compound  space group  system  functional  remark  calculated band gap [eV]
Ba$_{2}$CaB$_{2}$Se$_{4}$S$_{2}$  #2  -  HISS  -  3.11
TiAuZnIn  #216  -  r2SCAN meta-GGA  -  0.00
LiSnP  P63mc  on the lattice of LiZnP  LAK  -  0.00
Ca$_{6}$S$_{5}$  #12  -  HSE06 hybrid DFT  -  0.93
Ga$_{2}$TeS  #160  -  HSE06 hybrid DFT  -  0.00
CsKMg2P2  P4mm  -  ωB97X  -  6.31
ZrTi3Se8  R-3m  -  r2SCAN+D3(BJ)  -  0.00
KAgO$_{2}$  #15  -  HSE06 hybrid DFT  -  2.87
TiNbZn$_{2}$  #123  uniaxial strain ε = -1% along [100]  HSE12  -  0.00
Pb$_{3}$Se$_{2}$Te  #44  with the lattice vectors of Hg$_{3}$Se$_{2}$Te  r2SCAN meta-GGA  -  0.76
CuAgHgGeSe$_{3}$Te  #1  -  HISS  doubtful  0.79
Mg$_{2}$CdZn$_{3}$Te$_{6}$  #156  (0001)-plane biaxial strain: +0.8%  ωB97X  -  6.16
LiVCoAl  #216  -  WC  -  0.23
Cd$_{2}$Zn$_{3}$S$_{2}$Se$_{3}$  #44  -2.25% [010] uniaxial strain, lateral dimensions fixed  DD-PBE0  -  2.16
SrO2  Immm  -  HISS  -  5.41
Ga$_{2}$Al$_{2}$BAs$_{5}$  #160  (10$\bar{1}$0)-plane biaxial strain: +1%  MGGAC  -  0.92
CdInPS  #160  -  HSE06 hybrid DFT  -  1.56
Y$_{2}$O$_{2}$Se (yttrium oxyselenide)  #164  -  r2SCAN+rVV10  -  2.53
Gd$_{3}$AlO  #115  -  HSE06 hybrid DFT  -  0.00
Cd$_{2}$Zn$_{2}$SeTe$_{3}$  #156  -  HSE06 hybrid DFT  -  1.05
NbTiCN  #10  -  HSE06 hybrid DFT  -  0.00
In2SnS  R-3m  -  HSE03  -  0.00
W$_{2}$Ru$_{2}$CN  #6  -  DFT-LDA  -  0.00
Cs$_{3}$RbH$_{4}$Po$_{4}$  #44  -  WC  -  0.00